formula & space group & method & remark & heat of formation [eV/atom] \\
\hline
IrNiSn4 & P4/mmm & r2SCAN meta-GGA & - & -0.22 \\
trigonal AlGa₂ScN₄ & No. 156 & OFR2 & - & -1.14 \\
rhombohedral Ti₂SiN & No. 160 & RPA@r²SCAN & - & -1.17 \\
hexagonal InAuZr & No. 186 & DFT (PBEsol) & - & -0.50 \\
MgGe4Se5 & C2/m & HSE06 hybrid DFT & - & -0.38 \\
orthorhombic GaNi₄Sc & No. 65 & DFT (PBEsol) & - & -0.47 \\
tetragonal Zn₄BaSi₃ & No. 123 & PET-OMat-S (machine-learned potential) & - & -0.16 \\
hexagonal Ir₃Pd₃GeSi₂ & No. 174 & r2SCAN meta-GGA & - & -0.47 \\
rhombohedral Nb₂LaCaO₆ & No. 155 & MS-PBEl & - & -2.73 \\
rhombohedral cobalt carbodiimide & No. 166 & r2SCAN meta-GGA & - & 0.21 \\
orthorhombic SnAu₂GeTe₄ & No. 42 & optB88-vdW & - & 0.08 \\
trigonal Sn₂Ca & No. 164 & r2SCAN meta-GGA & - & -0.49 \\
tetragonal Ir₂TiCa & No. 123 & r2SCAN meta-GGA & - & -0.70 \\
trigonal cesium hexachloroplumbate(IV) & No. 164 & DFT (PBEsol) & - & -1.40 \\
tetragonal AlMn₂Si & No. 123 & DFT (PBEsol) & - & -0.35 \\
tetragonal Al₂CuNaSe₄ & No. 82 & PET-MAD-S 1.6+D3(BJ) (machine-learned potential) & - & -0.94 \\
Sb3AlN3P & P3m1 & r2SCAN meta-GGA & - & 0.17 \\
In2AlAs2Sb & I-4m2 & DFT (PBEsol) & - & -0.19 \\
hexagonal CuPtTi & No. 187 & PET-OMAD-S (machine-learned potential) & - & -0.53 \\
I-copper tungsten sulfide & - & rVV10 & - & -0.54 \\
Cs2ZnCl5 & P4/mmm & r2SCAN meta-GGA & - & -1.60 \\
monoclinic V₂CdZnCu₂O₈ & No. 12 & r²SCAN-L & - & -1.79 \\
orthorhombic Ni₂ZrTi & No. 38 & revTPSS & doubtful: it includes the strain energy of another functional's geometry & -0.37 \\
orthorhombic Ge₄SeTe₃ & No. 65 & HSE06 hybrid DFT & - & -0.04 \\
tetragonal calcium selenogallate & No. 111 & r2SCAN meta-GGA & - & -1.06 \\
tetragonal CuNiAl & No. 99 & AM05 & doubtful: it includes the strain energy of another functional's geometry & -0.25 \\
MgPt2In & I4/mmm & optB88-vdW & - & -0.68 \\
Li5CuO4 & C2/m & r²SCAN-L & - & -1.71 \\
rhombohedral CdGe₃I₈ & No. 166 & TPSS & doubtful: it includes the strain energy of another functional's geometry & -0.49 \\
orthorhombic Al₃PtCu₂ & No. 65 & PET-OMat-S (machine-learned potential) & - & -0.45 \\
trigonal Sn₄S₃Se₃Te₂ & No. 156 & r²SCAN+rVV10 & - & -0.38 \\
B5N3P2 & Cm & TPSS & doubtful: it includes the strain energy of another functional's geometry & -0.49 \\